Within PET-OMAD-S (machine-learned potential), orthorhombic Ta2SiGe (Pmmm, orthorhombic) is found to have a bulk modulus K of 176 GPa.

Within HSE06, tetragonal Pd8Li (I4/mmm, tetragonal) is found to have an atomic volume of 15 Å³/atom.